Computed values

orthorhombic InAlPSb [Pmm2] (+2.4% [001] uniaxial strain) was studied in GW (G0W0 from PBE), where its theoretical band gap equals 0.58 eV.
Within PET-OMAD-S (machine-learned potential), cubic Sc2PtLi [Fm-3m] (in the unit cell of Sc2PtGa) is found to have a lowest optical phonon frequency at Γ (imaginary shown as negative) of 140.3 cm^-1.